First-principles data

1. Li7DyS5 in P3m1, #156: r2SCAN energy of formation -1.7 eV/atom
2. K7Fe2F11 in Cmmm, #65: r2SCAN+U energy of formation -2.8 eV/atom
3. CsRbNiO3 in Ama2: r2SCAN energy of formation -1.2 eV/atom
4. ScMoO4 in I41/a, #88: r2SCAN energy of formation -2.8 eV/atom
5. Li2BaSn in P63mc, #186: r2SCAN energy of formation -0.5 eV/atom
6. BiSb(BO3)2 in P21, #4: HSE06 energy of formation -1.9 eV/atom
7. Li2CdCl4 in Imma, #74: r2SCAN+rVV10 energy of formation -1.8 eV/atom
8. LiMgFeF6 in Pc, #7: r2SCAN+U energy of formation -3.1 eV/atom
9. PtTh2NCl in P-3m1: r2SCAN+rVV10 energy of formation -1.7 eV/atom
10. Bi2InGaO6 in Cm, #8: vdW-DF3-opt2 energy of formation -1.6 eV/atom
11. Hf5TaGa4 in P4/m, #83: r2SCAN energy of formation -0.5 eV/atom
12. Bi2Ru2O7 in Fd-3m: r2SCAN energy of formation -1.2 eV/atom
13. Ca5MgSn3 in Imm2: r2SCAN energy of formation -0.7 eV/atom
14. Ba3PbBr8 in Pm-3m, #221: r2SCAN+rVV10 energy of formation -2.1 eV/atom
15. Ca3PbN in Pm-3m, #221: PBE energy of formation -0.8 eV/atom
16. Fr2CdSnPo4 in C2/c, #15: r2SCAN+rVV10 energy of formation -0.6 eV/atom
17. FeRh8 in P-3m1: r2SCAN energy of formation 0.0 eV/atom
18. CsRuBr6 in R-3m, #166: r2SCAN+rVV10 energy of formation -0.7 eV/atom
19. Ba2Al5 in Cmcm, #63: r2SCAN energy of formation -0.2 eV/atom
20. RaSrAt4 in Pm, #6: r2SCAN energy of formation -1.7 eV/atom
21. Sr2ZnO2Br2 in P21/m: HSEsol energy of formation -2.2 eV/atom
22. PaB12 in Fm-3m, #225: PBE energy of formation -0.3 eV/atom
23. VClF2 in Cc, #9: r2SCAN+U energy of formation -2.5 eV/atom
24. TlHgF2 in P-1, #2: r2SCAN+rVV10 energy of formation -1.6 eV/atom
25. Mn3Fe4Pd8Al9 in P4/mmm, #123: r2SCAN energy of formation -0.6 eV/atom
26. tetragonal Rb2KScF6: PBE energy of formation -3.3 eV/atom
27. BiTh2ON in P42/mmc, #131: r2SCANh energy of formation -2.4 eV/atom
28. BaSrFe2O4 in I-42m, #121: r2SCAN+U+rVV10 energy of formation -2.3 eV/atom
29. NbCo4Pt3 in P-4m2, #115: r2SCAN energy of formation -0.3 eV/atom
30. CsLi3Hg2S4 in I-4m2, #119: r2SCAN energy of formation -1.0 eV/atom
31. NaFeSe2 in C2/c, #15: r2SCAN+rVV10 energy of formation -0.8 eV/atom
32. MgV2Se4 in I41/amd, #141: r2SCAN energy of formation -1.1 eV/atom